Computed values

crystal, case, functional, thickness t measured between outermost atomic centres [Å], average outward displacement of the defect's nearest neighbors [Å], largest atomic shift in the host crystal [Å]
Bi5SbSe3Te6, "neutral Se-on-Te antisite defect (site 4 of 6) in a sheet, periodic cell with 30 atoms", HSE, 7.425, -0.033, 0.059